First-principles data

Formula; Case; Theory; Result
atomic Cl adsorbed on 4H-SiC(0001), with one H on each top Si atom; coverage 1.02 per nm², reacted: HCl (with H from the surface, unbound); r2SCAN+rVV10; "QTAIM net charge on the adsorbate's original atoms -0.36 e; adsorption-induced change in vacuum level, ΔE_vac 0.56 eV; absolute Hirshfeld spin moment of the adsorbate 0.15 μ_B"
InMe3 adsorbed on bare β-Si3N4(10-10); coverage 0.76 per nm², reacted: split into InCH3 (on N) and 2 × CH3 (on Si), 2 In-C bonds opened; r2SCAN+rVV10; "QTAIM net charge on the adsorbate's original atoms -0.22 e; adsorption-induced change in vacuum level, ΔE_vac -1.37 eV"